crystal, symmetry, functional, result
Rb2PdTe2, Immm, DFT (LDA), minimum optical phonon frequency ω_min at the Γ point (imaginary modes negative) 42.87 cm-1
rhombohedral FeNaAsO4, "R-3, rhombohedral", PBE+U, net spin moment 0.57 μ_B/atom